Computed values

compound, space group, system, theory, remark, result
ordered AlAs₀.₂₅Sb₀.₇₅, "P3m1, no. 156", "(112̄0) slab, 4.3 Å film", HSE06, -, surface energy γ 0.5 J/m2
HfPbS₄Tl₂, "C2/c, no. 15", "neutral V_Tl center, 32-atom cell, from the pure elements", r2SCAN, -, E_form 1.5 eV
K2H2SeS, P1, -, HSE06, -, calculated band gap E_g 3.9 eV
MoRh₃Zn₂, "P4/mmm, no. 123", "(101) slab, 10.9 Å film", LDA (VWN), doubtful: it includes the strain energy of another functional's geometry, surface energy γ 2.6 J/m2
Ba2Se3, P-1, -, PET-OMat-S+D3(BJ) (machine-learned potential), -, average volume per atom 34 Å³ per atom
LaAuCu4, F-43m, "neutral Cu-on-Au antisite, 24-atom cell", r2SCAN, -, "near-Fermi-level density of states (DOS, window half-width ≈ 0.4 eV) 0.454 states/eV per atom"
orthorhombic GeS, Pnma, "Sb substituting for Ge, 1 in 16", HSE06, doubtful: it includes the strain energy of another functional's geometry, substitution energy 1.3 eV
Al₃Ru, "P4₂/mnm, no. 136", -, TPSS, doubtful: it includes the strain energy of another functional's geometry, E_f -0.4 eV/atom